wurtzite AlN (space group P63mc), Hf on Al's site next to Zr on Al's site, charge -1, spin 1/2, about Cs symmetry, nucleus: Al with 4 N at 1.85 to 1.90 Å, 4.12 Å from the atom with the most spin, mean of 2 alike | PBEsol on HSE06 geometries (remark: the isotropic part lacks core polarization) | ²⁷Al Fermi contact coupling A<sub>iso</sub>: -1.82 MHz | b(²⁷Al) = (A<sub>∥</sub> − A<sub>iso</sub>)/2: 1.65 MHz
alpha-aluminum(III) oxide (space group R-3c), complex of Zn incorporated on the Al sublattice and F incorporated on the O sublattice, charge +1, spin 1/2, about C1 symmetry, nucleus: Al with 6 O at 1.83 to 1.99 Å, 1.91 Å from the atom with the most spin | HSE06 (remark: the isotropic part lacks core polarization) | ²⁷Al Fermi contact coupling A<sub>iso</sub>: -21.4 MHz | b(²⁷Al) = (A<sub>∥</sub> − A<sub>iso</sub>)/2: 0.93 MHz